First-principles data

* a shorted capacitor of wurtzite AlN (0001) between RuAl(110) electrodes, 8 cation planes thick, CsCl-type RuAl strained to fit the film, abrupt single-domain model, polarized from bottom to top, with one N moved from the film's outermost layer into the electrode at the top interface, one per 83 Å², neutral cell: spin-polarized r2SCAN+rVV10 on geometries relaxed without spin (remark: not checked against measurements; the electrode is strained by up to 6.2%; an electrode reconstructed) energy to move that N into the electrode 2.82 eV
* capacitor at V = 0 (film: wurtzite Al0.67Sc0.33N (0001), both electrodes: RuAl (001) with Ru termination), 8 cation planes thick, ordered alloy with zigzag chains of the rarer cation, CsCl-type RuAl strained to fit the film, abrupt single-domain model, polarized from bottom to top, with one N moved from the film's outermost layer into the electrode at the top interface, one per 83 Å², neutral cell: spin-polarized r2SCAN+rVV10 on geometries relaxed without spin (remark: not checked against measurements; the electrode is strained by up to 5.5%) energy to move that N into the electrode 3.12 eV